Computed values

When CaNb2O4 (Pbcm) is calculated with r2SCAN with independent particles and HSE06's gap, the spread in the absorption edge across light polarizations is 0.35 eV, the IPA optical dielectric constant is 7.49, the maximum theoretical power conversion efficiency (PCE) of a solar absorber layer 30 nm thick is 7.0 % and the optical absorption coefficient α at 589 nm is 0.00 per μm.
We ran r2SCAN+D4 with independent particles and HSE06's gap on GaGeSe (R-3m) and found that its spread in the absorption edge across light polarizations is 1.09 eV, its maximum theoretical power conversion efficiency (PCE) of a solar absorber layer 500 nm thick is 26.5 %, its IPA optical dielectric constant is 9.02 and its optical absorption coefficient α at 589 nm is 2.70 per μm.
We ran r2SCAN with independent particles and HSEsol's gap on monoclinic HgZnAs4 (Pc) (gap: own, wavelength: 1064, thickness: 500) and found that its spread in the absorption edge across light polarizations is 0.35 eV, its optical absorption coefficient α at 1064 nm is 0.00 per μm, its maximum theoretical power conversion efficiency (PCE) of a solar absorber layer 500 nm thick is 29.4 % and its IPA optical dielectric constant is 11.70.
We ran r2SCAN+U with independent particles and r2SCAN+U's gap on orthorhombic YCuO3 (Pnma) and found that its spread in the absorption edge across light polarizations is 0.18 eV, its IPA optical dielectric constant is 9.27, its optical absorption coefficient α at 589 nm is 26.22 per μm and its maximum theoretical power conversion efficiency (PCE) of a solar absorber layer 50 nm thick is 10.6 %.
We ran r2SCAN with independent particles and HSE06's gap on trigonal Li6Zn2In4Ga8Se12S5 (P-3m1) and found that its spread in the absorption edge across light polarizations is 1.17 eV, its IPA optical dielectric constant is 6.63, its maximum theoretical power conversion efficiency (PCE) of a solar absorber layer 500 nm thick is 23.1 % and its optical absorption coefficient α at 589 nm is 1.41 per μm.
We ran r2SCAN+U with independent particles and r2SCAN+U's gap on NaCr2RhO8 (C2/m) and found that its spread in the absorption edge across light polarizations is 0.23 eV, its IPA optical dielectric constant is 7.50, its optical absorption coefficient α at 589 nm is 26.66 per μm and its maximum theoretical power conversion efficiency (PCE) of a solar absorber layer 30 nm thick is 11.8 %.
We ran r2SCAN+rVV10 with independent particles and G0W0's gap on monoclinic LiGaAs4 (P21/c) (gap: G0W0, wavelength: 589, thickness: 30) and found that its spread in the absorption edge across light polarizations is 0.08 eV, its optical absorption coefficient α at 589 nm is 1.77 per μm, its maximum theoretical power conversion efficiency (PCE) of a solar absorber layer 30 nm thick is 7.3 % and its IPA optical dielectric constant is 9.05.
When tetragonal HgZn3Si4As8 (P-4) (gap: own, wavelength: 589, thickness: 500) is calculated with r2SCAN with independent particles and r2SCANh's gap, the spread in the absorption edge across light polarizations is 0.11 eV, the optical absorption coefficient α at 589 nm is 2.31 per μm, the maximum theoretical power conversion efficiency (PCE) of a solar absorber layer 500 nm thick is 22.4 % and the IPA optical dielectric constant is 10.78.
We ran r2SCAN+U with independent particles and G0W0's gap on ilmenite-type CuVO3 (R-3) (gap: G0W0, wavelength: 589, thickness: 30) and found that its spread in the absorption edge across light polarizations is 0.09 eV, its optical absorption coefficient α at 589 nm is 57.06 per μm, its maximum theoretical power conversion efficiency (PCE) of a solar absorber layer 30 nm thick is 9.4 % and its IPA optical dielectric constant is 22.36.
When triclinic Mg2Zn3(Br3)2(OH)8 (P-1) is calculated with r2SCAN+rVV10 with independent particles and HSE06's gap, the spread in the absorption edge across light polarizations is 3.07 eV, the IPA optical dielectric constant is 4.87, the maximum theoretical power conversion efficiency (PCE) of a solar absorber layer 500 nm thick is 13.1 % and the optical absorption coefficient α at 589 nm is 0.00 per μm.
When monoclinic K4Pr2Se3S4 (P2) is calculated with r2SCAN+rVV10 with independent particles and HSE06's gap, the spread in the absorption edge across light polarizations is 0.69 eV, the IPA optical dielectric constant is 5.21, the maximum theoretical power conversion efficiency (PCE) of a solar absorber layer 500 nm thick is 19.7 % and the optical absorption coefficient α at 589 nm is 4.90 per μm.
We ran r2SCAN+U with independent particles and r2SCAN+U's gap on FeMoO3 (P-1) and found that its spread in the absorption edge across light polarizations is 0.36 eV, its IPA optical dielectric constant is 6.28, its optical absorption coefficient α at 589 nm is 6.99 per μm and its maximum theoretical power conversion efficiency (PCE) of a solar absorber layer 30 nm thick is 7.0 %.